When Sc5Ru4Pt (P4/mmm) is calculated with r²SCAN, the mean atoms-in-molecules (AIM) charge on Sc is 1.51 e, the mean atoms-in-molecules (AIM) charge on Ru is -1.50 e and the mean atoms-in-molecules (AIM) charge on Pt is -1.55 e.
We ran r²SCAN+rVV10 on PuSbTe (P4/nmm) and found that its mean atoms-in-molecules (AIM) charge on Pu is 1.48 e, its mean atoms-in-molecules (AIM) charge on Sb is -0.45 e and its mean atoms-in-molecules (AIM) charge on Te is -1.03 e.
We ran r²SCAN+rVV10 on C₁₂H₃₂S₂Si₄ (P1̄) and found that its mean atoms-in-molecules (AIM) charge on Si is 2.16 e, its mean atoms-in-molecules (AIM) charge on C is -0.79 e, its mean atoms-in-molecules (AIM) charge on H is 0.03 e and its mean atoms-in-molecules (AIM) charge on S is -0.01 e.
When C8H8BF2LiN2O4 (P21/m) is calculated with r²SCAN+rVV10, the mean atoms-in-molecules (AIM) charge on Li is 0.92 e, the mean atoms-in-molecules (AIM) charge on B is 2.47 e, the mean atoms-in-molecules (AIM) charge on C is 0.71 e, the mean atoms-in-molecules (AIM) charge on O is -1.29 e, the mean atoms-in-molecules (AIM) charge on N is -1.38 e and the mean atoms-in-molecules (AIM) charge on H is 0.07 e.
We ran r²SCAN on AgBiSeF₂ (Cmcm) and found that its mean atoms-in-molecules (AIM) charge on Ag is 0.31 e, its mean atoms-in-molecules (AIM) charge on Bi is 1.89 e, its mean atoms-in-molecules (AIM) charge on Se is -0.62 e and its mean atoms-in-molecules (AIM) charge on F is -0.79 e.
We ran r²SCAN+U on Ca2YWO6 (P21/c) and found that its mean atoms-in-molecules (AIM) charge on Ca is 1.60 e, its mean atoms-in-molecules (AIM) charge on Y is 2.21 e, its mean atoms-in-molecules (AIM) charge on W is 2.87 e and its mean atoms-in-molecules (AIM) charge on O is -1.38 e.
We ran r²SCAN on LaMgRh (Pnma) and found that its mean atoms-in-molecules (AIM) charge on La is 1.23 e, its mean atoms-in-molecules (AIM) charge on Mg is 1.35 e and its mean atoms-in-molecules (AIM) charge on Rh is -2.58 e.
When Ca2HfPt4Ge3 (P-4m2) is calculated with r²SCAN, the mean atoms-in-molecules (AIM) charge on Ca is 1.44 e, the mean atoms-in-molecules (AIM) charge on Hf is 1.69 e, the mean atoms-in-molecules (AIM) charge on Pt is -1.20 e and the mean atoms-in-molecules (AIM) charge on Ge is 0.08 e.
We ran r²SCAN on SrTe₂F₁₁ (Ibam) and found that its mean atoms-in-molecules (AIM) charge on Sr is 1.78 e, its mean atoms-in-molecules (AIM) charge on Te is 3.01 e and its mean atoms-in-molecules (AIM) charge on F is -0.71 e.
We ran r²SCAN on Mg₂SnF₆ (P3̄1m) and found that its mean atoms-in-molecules (AIM) charge on Mg is 1.79 e, its mean atoms-in-molecules (AIM) charge on Sn is 1.71 e and its mean atoms-in-molecules (AIM) charge on F is -0.88 e.
We ran r²SCAN on AgZr2(PO4)3 (R-3c) and found that its mean atoms-in-molecules (AIM) charge on Ag is 0.77 e, its mean atoms-in-molecules (AIM) charge on Zr is 2.82 e, its mean atoms-in-molecules (AIM) charge on P is 3.92 e and its mean atoms-in-molecules (AIM) charge on O is -1.51 e.
When CuSeO₄·H₂O (P1̄) is calculated with r²SCAN+U, the mean atoms-in-molecules (AIM) charge on Cu is 1.34 e, the mean atoms-in-molecules (AIM) charge on H is 0.65 e, the mean atoms-in-molecules (AIM) charge on Se is 2.98 e and the mean atoms-in-molecules (AIM) charge on O is -1.13 e.
When BeP (C2/m) is calculated with r²SCAN, the mean atoms-in-molecules (AIM) charge on Be is 1.61 e and the mean atoms-in-molecules (AIM) charge on P is -1.61 e.
We ran r²SCAN on V₃Fe₅ (Im3̄m) and found that its mean atoms-in-molecules (AIM) charge on V is 0.82 e and its mean atoms-in-molecules (AIM) charge on Fe is -0.49 e.
When Zn₂NiTeO₆ (C2/c) is calculated with r²SCAN+U, the mean atoms-in-molecules (AIM) charge on Zn is 1.39 e, the mean atoms-in-molecules (AIM) charge on Ni is 1.29 e, the mean atoms-in-molecules (AIM) charge on Te is 3.40 e and the mean atoms-in-molecules (AIM) charge on O is -1.25 e.
When Ta₂Co₂Rh (P4/mbm) is calculated with r²SCAN, the mean atoms-in-molecules (AIM) charge on Ta is 1.31 e, the mean atoms-in-molecules (AIM) charge on Co is -0.91 e and the mean atoms-in-molecules (AIM) charge on Rh is -0.81 e.
When TiW (P21/m) is calculated with r²SCAN, the mean atoms-in-molecules (AIM) charge on Ti is 1.02 e and the mean atoms-in-molecules (AIM) charge on W is -1.02 e.
We ran r²SCAN on PbAlIrO6 (P-31c) and found that its mean atoms-in-molecules (AIM) charge on Pb is 2.09 e, its mean atoms-in-molecules (AIM) charge on Al is 2.59 e, its mean atoms-in-molecules (AIM) charge on Ir is 2.12 e and its mean atoms-in-molecules (AIM) charge on O is -1.13 e.
We ran r²SCAN on LiCe₂GaS₅ (Cmc2₁) and found that its mean atoms-in-molecules (AIM) charge on Li is 0.90 e, its mean atoms-in-molecules (AIM) charge on Ce is 1.90 e, its mean atoms-in-molecules (AIM) charge on Ga is 1.30 e and its mean atoms-in-molecules (AIM) charge on S is -1.20 e.
When ScHf₂Ni₄Ge₂Si₂ (Immm) is calculated with r²SCAN, the mean atoms-in-molecules (AIM) charge on Sc is 1.52 e, the mean atoms-in-molecules (AIM) charge on Hf is 1.68 e, the mean atoms-in-molecules (AIM) charge on Ni is -0.57 e, the mean atoms-in-molecules (AIM) charge on Ge is -1.11 e and the mean atoms-in-molecules (AIM) charge on Si is -0.20 e.
When Cs₂Ti₂O₅ (C2/m) is calculated with r²SCAN, the mean atoms-in-molecules (AIM) charge on Cs is 0.85 e, the mean atoms-in-molecules (AIM) charge on Ti is 2.24 e and the mean atoms-in-molecules (AIM) charge on O is -1.24 e.
When Nb₂Ni₃Si Laves phase is calculated with r²SCAN, the mean atoms-in-molecules (AIM) charge on Nb is 1.01 e, the mean atoms-in-molecules (AIM) charge on Ni is -0.59 e and the mean atoms-in-molecules (AIM) charge on Si is -0.26 e.
When Y4GeTe2S (P2/m) is calculated with r²SCAN+rVV10, the mean atoms-in-molecules (AIM) charge on Y is 1.70 e, the mean atoms-in-molecules (AIM) charge on Ge is -2.22 e, the mean atoms-in-molecules (AIM) charge on Te is -1.44 e and the mean atoms-in-molecules (AIM) charge on S is -1.71 e.
We ran r²SCAN on Sc2Co5SnSi2 (P4/mbm) and found that its mean atoms-in-molecules (AIM) charge on Sc is 1.60 e, its mean atoms-in-molecules (AIM) charge on Co is -0.69 e, its mean atoms-in-molecules (AIM) charge on Sn is 0.12 e and its mean atoms-in-molecules (AIM) charge on Si is 0.06 e.